Simulation summary

Formula; Space group; Method; Volume [Å³ per atom]
BiSO3F; P21/m; r2SCAN meta-GGA; 17.4
orthorhombic BaSrMg2Ag2; Fmm2, No. 42; PET-OMat-S (machine-learned potential); 30.4
tetragonal ScZr8; I4/mmm, No. 139; r2SCAN meta-GGA; 23.4
rhombohedral Sr3Zn3Si2Ge; R32, No. 155; PBEsol+D3(BJ); 22.6